First-principles data

InSe₂ (C2/m) was studied in HSE06+D3, where its computed band gap equals 0.96 eV.
A (101)-oriented surface of RhCo₄ (I4/mmm) (film thickness 10.1 Å) was studied in DFT (LDA), where its computed band gap equals 0.00 eV.
A (101̄0)-oriented surface of BaAu₆Ge (R3̄m) (film thickness 9.8 Å) was studied in DFT-HSE06, where its computed band gap equals 0.00 eV.
A (100)-oriented surface of K₂NaCdF₆ (I4/m) (film thickness 6.0 Å) was studied in DFT-r2SCAN, where its computed band gap equals 0.00 eV.